{"compound": "initially bare Al(100), then modified (added F: 9.4 per nm²)", "system": "recoil ejection of AlF from the surface, kick along the outward normal to the group AlF as a whole, which has 4 Al-F bonds to the surface and whose Al lies 2.09 Å below the highest atom, 1.27 nm² cell at 0 K, one trajectory after a recoil of 10.63 eV, the departing fragment being the kicked atoms with any ligands that hung on them, less any that have broken away", "method": "r2SCAN molecular dynamics", "remark": "may be off, as the trajectory didn't conserve energy well", "elevation gain of the departing fragment at 93.62 fs [Å]": 3.52, "elevation gain of the departing fragment at 117.09 fs [Å]": 4.02, "elevation gain of the departing fragment at 146.97 fs [Å]": 4.53, "elevation gain of the departing fragment at 177.29 fs [Å]": 5.03, "elevation gain of the departing fragment at 209.41 fs [Å]": 5.52, "elevation gain of the departing fragment at 268.2 fs [Å]": 6.01}
{"compound": "bare a-HfO2 modified by 2:1 F-for-O replacement (0.8/nm²)", "system": "recoil ejection of HfF from the surface, kick along the outward normal to the group HfF as a whole with ligands that it shared with its neighbours, which has 5 Hf-O and 1 F-Hf bonds to the surface and whose Hf lies 1.08 Å below the highest atom, 1.19 nm² cell at 0 K, one trajectory after a recoil of 20.49 eV, the departing fragment being the kicked atoms with any ligands that hung on them, less any that have broken away", "method": "r2SCAN molecular dynamics", "remark": "a learned potential made the glass", "elevation gain of the departing fragment at 108.02 fs [Å]": 3.52, "elevation gain of the departing fragment at 136.25 fs [Å]": 4.03, "elevation gain of the departing fragment at 163.72 fs [Å]": 4.53, "elevation gain of the departing fragment at 194.13 fs [Å]": 5.04, "elevation gain of the departing fragment at 233.54 fs [Å]": 5.52}
{"compound": "hydroxylated α-Al2O3(0001), with 15.3 bridging OH per nm², then modified (OH replaced by Cl: 15.3 per nm²)", "system": "recoil ejection of Al2Cl5 from the surface, kick along the outward normal to the group Al2Cl5 as a whole, which has 2 Al-Cl bonds to the surface and whose Al lies 1.71 Å below the highest atom, 1.37 nm² cell at 0 K, one trajectory after a recoil of 3.395 eV, the departing fragment being the kicked atoms with any ligands that hung on them, less any that have broken away", "method": "r2SCAN molecular dynamics", "elevation gain of the departing fragment at 32.04 fs [Å]": 0.53, "elevation gain of the departing fragment at 65.04 fs [Å]": 1.03, "elevation gain of the departing fragment at 98.04 fs [Å]": 1.50, "elevation gain of the departing fragment at 137.04 fs [Å]": 2.02, "elevation gain of the departing fragment at 176.04 fs [Å]": 2.51, "elevation gain of the departing fragment at 218.04 fs [Å]": 3.00}
{"compound": "initially bare W(110), then modified (added O: 4.7 per nm²)", "system": "recoil ejection of WO2 from the surface, kick along the outward normal to the group WO2 as a whole with ligands that it shared with its neighbours, which has 10 W-W and 4 O-W bonds to the surface and whose W lies 1.15 Å below the highest atom, 0.85 nm² cell at 0 K, one trajectory after a recoil of 14.04 eV, the departing fragment being the kicked atoms with any ligands that hung on them, less any that have broken away", "method": "r2SCAN molecular dynamics", "elevation gain of the departing fragment at 15.47 fs [Å]": 0.53, "elevation gain of the departing fragment at 34.3 fs [Å]": 1.07, "elevation gain of the departing fragment at 54.7 fs [Å]": 1.57, "elevation gain of the departing fragment at 75.7 fs [Å]": 2.05, "elevation gain of the departing fragment at 99.7 fs [Å]": 2.53, "elevation gain of the departing fragment at 137.82 fs [Å]": 3.01}
{"compound": "(2×1)-reconstructed Si(100) surface with one H per dimer atom, of which 1.7 per nm² are then replaced with I", "system": "recoil ejection of SiI from the surface, kick along the outward normal to the group SiI as a whole, which has 3 Si-Si bonds to the surface and whose Si lies 2.28 Å below the highest atom, 1.18 nm² cell at 0 K, one trajectory after a recoil of 31.24 eV, the departing fragment being the kicked atoms with any ligands that hung on them, less any that have broken away", "method": "r2SCAN molecular dynamics", "elevation gain of the departing fragment at 8.52 fs [Å]": 0.53, "elevation gain of the departing fragment at 17.23 fs [Å]": 1.05, "elevation gain of the departing fragment at 26.05 fs [Å]": 1.57, "elevation gain of the departing fragment at 34.98 fs [Å]": 2.07, "elevation gain of the departing fragment at 44.05 fs [Å]": 2.56, "elevation gain of the departing fragment at 53.26 fs [Å]": 3.06}
{"compound": "H-modified Cu(111) (1.5 H nm⁻² added to the bare surface)", "system": "recoil ejection of Cu from the surface, kick along the outward normal to the Cu atom, which has 9 Cu-Cu and 1 Cu-H bonds to the surface and lies 0.96 Å below the highest atom, 0.66 nm² cell at 0 K, one trajectory after a recoil of 4.851 eV, the departing fragment being the kicked atoms with any ligands that hung on them, less any that have broken away", "method": "r2SCAN molecular dynamics", "elevation gain of the departing fragment at 145.99 fs [Å]": 3.51, "elevation gain of the departing fragment at 192.19 fs [Å]": 4.00}